At the r2SCAN meta-GGA level, the (100) surface of Fr2TaOCl5 (I4mm) (3.5 Å film) shows a computed smallest direct gap of 3.274 eV. At the SOGGA level, UFe2Si2 (No. 139) shows a density of states N(E) averaged over approximately E_F ± 0.2 eV of 0.779 states/eV per atom, a spin polarisation of the electronic states near the Fermi level of -10.34 % and a maximum local spin moment of 0.386 Bohr magnetons. At the HSEsol level, the (010) surface of MgHgZnTe3 (Cm) (6.7 Å film) shows an ionization energy of 5.80 eV. According to DFT (PBEsol), MgHg3O2S2 (C2) has a bulk modulus B of 73 GPa.